Calculated properties

antiparallel CdCl2/GaSe heterobilayer with AbbA BaC stacking (CdCl2 on top), sites lettered from the bottom, anions in capitals, strained to a common lattice; optB86b-vdW (remark: not checked against measurements); electrostatic potential step Δφ across the slab (vacuum above minus below) 33.5 mV; ω_shear (rigid layers) 14.2 1/cm; layer-breathing phonon frequency with the layers treated as rigid 28.9 1/cm
bilayer of GaSe-type GaInTe2 (Te-Ga-In-Te from the bottom) in AbbA AccA stacking, sites lettered from the bottom, anions in capitals; optB86b-vdW (remark: not checked against measurements); electrostatic potential step Δφ across the slab (vacuum above minus below) -149.5 mV
bilayer of GaSe-type Ga2SSe (S-Ga-Ga-Se from the bottom) on ZrS2 in AbC BaaB stacking, sites lettered from the bottom, anions in capitals, strained to a common lattice; HSE06-D3(BJ) on r2SCAN+rVV10 geometries (remark: not checked against measurements); electrostatic potential step Δφ across the slab (vacuum above minus below) 186.3 mV
bilayer MoSSe with the Se–Se interface (S–Mo–Se/Se–Mo–S) and AbA BcB stacking, under a vertical pressure of 1 GPa, sites lettered from the bottom, anions in capitals; optB86b-vdW (remark: not checked against measurements); electrostatic potential step Δφ across the slab (vacuum above minus below) -49.8 mV; ω_shear (rigid layers) 21.8 1/cm; layer-breathing phonon frequency with the layers treated as rigid 37.6 1/cm; EVB(K) − E_(VB−1)(K) 60 meV; electrostatic potential offset Δφ of the upper layer relative to the lower (averaged over atomic positions) -45.9 mV
vertically stacked bilayer of PtSSe over PtSe2 (PtSSe ordered Se-Pt-S from below) at the midway point between AbC AcB and AbC BaC stacking, sites lettered from the bottom, anions in capitals, strained to a common lattice; HSE06-D3(BJ) on r2SCAN+rVV10 geometries (remark: not checked against measurements); electrostatic potential step Δφ across the slab (vacuum above minus below) -749.8 mV
vertically stacked bilayer of HfSSe over HfSe2 (HfSSe ordered S-Hf-Se from below) at the midway point between AbC AcB and AbC BaC stacking, sites lettered from the bottom, anions in capitals, strained to a common lattice; HSE06-D3(BJ) on r2SCAN+rVV10 geometries (remark: not checked against measurements); electrostatic potential step Δφ across the slab (vacuum above minus below) -48.4 mV
bilayer of GaSe-type Ga2SSe (Se-Ga-Ga-S from the bottom) on GaSe in AbbA BaaB stacking, sites lettered from the bottom, anions in capitals, strained to a common lattice; optB86b-vdW (remark: not checked against measurements); electrostatic potential step Δφ across the slab (vacuum above minus below) -264.2 mV; ω_shear (rigid layers) 13.1 1/cm; layer-breathing phonon frequency with the layers treated as rigid 26.6 1/cm
antiparallel bilayer of GaSe-type AlSe on GaSe midway between AbbA BaaB and AbbA CbbC stacking, sites lettered from the bottom, anions in capitals, strained to a common lattice; optB86b-vdW (remark: not checked against measurements); electrostatic potential step Δφ across the slab (vacuum above minus below) 35.6 mV
bilayer of HfSSe (Se-Hf-S from the bottom) on GaSe midway between AbbA BcA and AbbA CaB stacking, sites lettered from the bottom, anions in capitals, strained to a common lattice; optB86b-vdW (remark: not checked against measurements); electrostatic potential step Δφ across the slab (vacuum above minus below) -3.7 mV
antiparallel bilayer of Sb2Te3 in AbCaB CbAcB stacking, sites lettered from the bottom, anions in capitals; rev-vdW-DF2 (remark: not checked against measurements); electrostatic potential step Δφ across the slab (vacuum above minus below) 55.9 mV; ω_shear (rigid layers) 13.4 1/cm; layer-breathing phonon frequency with the layers treated as rigid 21.6 1/cm; electrostatic potential offset Δφ of the upper layer relative to the lower (averaged over atomic positions) 53.5 mV
bilayer of GaSe-type GaInS2 (S-Ga-In-S from the bottom) on HfSe2 in AbC BaaB stacking, sites lettered from the bottom, anions in capitals, strained to a common lattice; HSE06-D3(BJ) on r2SCAN+rVV10 geometries (remark: not checked against measurements); electrostatic potential step Δφ across the slab (vacuum above minus below) -445.2 mV
bilayer of GaSe-type Ga2SeTe (Te-Ga-Ga-Se from the bottom) on SnSe2 in AbC CaaC stacking, sites lettered from the bottom, anions in capitals, strained to a common lattice; rev-vdW-DF2 (remark: not checked against measurements; rough, as the gap is nearly or fully closed); electrostatic potential step Δφ across the slab (vacuum above minus below) 136.9 mV
bilayer of α-In2Se3-type Al2Se3 (fourfold side down) in AbBcA BcCaB stacking, sites lettered from the bottom, anions in capitals; rev-vdW-DF2 (remark: not checked against measurements; rough, as the gap is nearly or fully closed); electrostatic potential step Δφ across the slab (vacuum above minus below) -3304.0 mV; ω_shear (rigid layers) 14.4 1/cm; layer-breathing phonon frequency with the layers treated as rigid 25.9 1/cm
parallel CdI2-type ZnBr2-on-SnSe2 bilayer in AbC AbC registry, sites lettered from the bottom, anions in capitals, strained to a common lattice; HSE06-D3(BJ) on r2SCAN+rVV10 geometries (remark: not checked against measurements); electrostatic potential step Δφ across the slab (vacuum above minus below) 80.3 mV
boron phosphide layer on MoSSe (Se bottom, Mo middle, S top) in AbA Ac stacking, sites lettered from the bottom, anions in capitals, strained to a common lattice; rev-vdW-DF2 (remark: not checked against measurements); electrostatic potential step Δφ across the slab (vacuum above minus below) -563.5 mV
ZrSSe on PtSe2 with the Se plane at the interface (Se-Zr-S upward), AbC CbA stacking, sites lettered from the bottom, anions in capitals, strained to a common lattice; rev-vdW-DF2 (remark: not checked against measurements); electrostatic potential step Δφ across the slab (vacuum above minus below) -144.6 mV
antiparallel bilayer of CdI2-type ZnBr2 on SnS2 midway between AbC AcB and AbC BaC stacking, sites lettered from the bottom, anions in capitals, strained to a common lattice; HSE06-D3(BJ) on r2SCAN+rVV10 geometries (remark: not checked against measurements); electrostatic potential step Δφ across the slab (vacuum above minus below) 61.4 mV
a parallel bilayer of GaSe-type AlSe on ZrS2 in AbC BccB stacking, sites lettered from the bottom, anions in capitals, strained to a common lattice; rev-vdW-DF2 (remark: not checked against measurements); electrostatic potential step Δφ across the slab (vacuum above minus below) 84.9 mV; ω_shear (rigid layers) 13.4 1/cm; layer-breathing phonon frequency with the layers treated as rigid 34.7 1/cm
a bilayer of SnSSe (S-Sn-Se from the bottom) on ZrSe2 in AbC CaB stacking, sites lettered from the bottom, anions in capitals, strained to a common lattice; rev-vdW-DF2 (remark: not checked against measurements; rough, as the gap is nearly or fully closed); electrostatic potential step Δφ across the slab (vacuum above minus below) 360.5 mV
parallel-aligned GaSe homobilayer with AbbA-BccB stacking order, at -2% biaxial strain, sites lettered from the bottom, anions in capitals; rev-vdW-DF2 (remark: not checked against measurements); electrostatic potential step Δφ across the slab (vacuum above minus below) -24.8 mV; ω_shear (rigid layers) 12.7 1/cm; layer-breathing phonon frequency with the layers treated as rigid 24.5 1/cm; electrostatic potential offset Δφ of the upper layer relative to the lower (averaged over atomic positions) -24.8 mV
bilayer of GaSe-type GaInS2 (S-In-Ga-S from the bottom) on SnS2 in AbC AbbA stacking, sites lettered from the bottom, anions in capitals, strained to a common lattice; HSE06-D3(BJ) on r2SCAN+rVV10 geometries (remark: not checked against measurements); electrostatic potential step Δφ across the slab (vacuum above minus below) 453.6 mV
bilayer of MoSiGeN4 (N-Si-N-Mo-N-Ge-N from the bottom) in AbBcBbA BcCaCcB stacking, sites lettered from the bottom, anions in capitals; r2SCAN+rVV10 (remark: not checked against measurements); electrostatic potential step Δφ across the slab (vacuum above minus below) -953.5 mV; 2D electron density lost by the bottom layer to the top layer -1.95 ×10¹² cm⁻²
4-layer stack of MoSi2N4 in AbBcBbA BcCaCcB CaAbAaC BcCaCcB stacking, sites lettered from the bottom, anions in capitals; HSE06-D3(BJ) on r2SCAN+rVV10 geometries (remark: not checked against measurements); electrostatic potential step Δφ across the slab (vacuum above minus below) 128.3 mV; out-of-plane dipole moment per unit area P_2D (positive upward) 1.136 pC/m
vertically stacked bilayer of PtSSe over SnS2 (PtSSe ordered S-Pt-Se from below) at the midway point between AbC AcB and AbC BaC stacking, sites lettered from the bottom, anions in capitals, strained to a common lattice; rev-vdW-DF2 (remark: not checked against measurements); electrostatic potential step Δφ across the slab (vacuum above minus below) 613.3 mV